We ran PBEsol on BaCl2N6Sr (space group Pm) and found that its bulk modulus is 42 GPa. When C2MoN4Nb4W (space group Cm) is calculated with HSE06, the energy of formation is -0.7 eV/atom.